Computed values

| formula | system | method | remark | result |
|---|---|---|---|---|
| isolated neutral Sn–Sn atom pair | zero of energy at infinitely separated atoms, lowest electronic state obtained | scalar-relativistic r2SCAN | not checked against measurements | interaction energy (1.4 Å apart) 47.98 eV; interaction energy (1.5 Å apart) 31.00 eV; interaction energy (1.6 Å apart) 19.87 eV; interaction energy (1.8 Å apart) 7.523 eV; interaction energy (2 Å apart) 1.984 eV; interaction energy (2.2 Å apart) -0.759 eV |
| amorphous Si₃N₄ with 4.3×10¹⁴ cm⁻² NH₂ and 4.3×10¹⁴ cm⁻² NH | reaction MeSH → SMe* + H* (by S-H scission, opening one of the surface's Si-N bonds; MeSH = methanethiol), 1.16 nm² surface unit cell | r2SCAN+rVV10 | not checked against measurements; its edge-sharing tetrahedra may be unusually reactive; one patch of a glass that a learned potential made; the slab has a lower form | reaction energy (from the separated reactants to the adsorbed products) -0.52 eV |
| hexagonal close-packed Ru(0001) with one Al adsorbate per cell | surface cell area 101 Å² | r2SCAN + Boltzmann transport | this method missed its lab check | diffuseness 1 - p of electron scattering (share of drift momentum lost, 0 if specular) 0.325; added resistivity times thickness per surface of a thick film 2.33 μΩ cm nm; diffuse-scattering cross-section per defect 29.4 Å²; rise in resistivity times thickness over the clean surface's, scaled to one defect per nm² 2.10 μΩ cm nm |
| dried amorphous SiO₂ surface exposing strained Si sites (free OH density 1.4 nm⁻²) | reaction Ge2H6 → GeH3* + GeH3* (opening one of the surface's Si-O bonds), 1.45 nm² surface unit cell | ωB97M-V//r2SCAN+rVV10 | r2SCAN+rVV10 missed its lab check on barriers; one patch of a glass that a learned potential made; the slab has a lower form | activation barrier (from the adsorbed state) 1.40 eV; transition-state energy (relative to the separated reactants) 0.81 eV |